| crystal | system | method | remark | result |
|---|---|---|---|---|
| carbon-depositing step CCCHCC* → CCHCC* + C* on the (10-11) face of ruthenium | - | optB88-vdW//rev-vdW-DF2 | not checked against measurements | surface reaction energy ΔE, each adsorbate in its own cell -0.63 eV |
| adsorbate-free Mo(110) | reaction GeH4 → GeH3* + H* (dissociative adsorption), periodic surface cell, 1.12 nm² | RPBE//r2SCAN+rVV10 | not checked against measurements; other bonds change too | energy of the product relative to the separated reactants -3.34 eV |